Simulation summary

Within r2SCAN+rVV10, a 2-atom Rh cluster on TiN(111), with a full layer of O in the places of the next N, and H on one O in three (no chemical reaction with the support) (remark: this method missed its lab check; rests on an intact structure that is metastable against reacting with the surface; an idealized termination) is found to have an energy of the heaped or upright form less the flat-lying form of 0.30 eV.